Q: What does DFT-r2SCAN give for the (0001) surface of SmIrIn (space group P63mc)?
A: The r2SCAN molecular adsorption energy of CH4 is -0.13 eV.

Task: estimate the DFT-r2SCAN result for the (10-11) surface plane of Pd3Se2 (space group R32).
Answer: r2SCAN molecular adsorption energy of CH4 -0.10 eV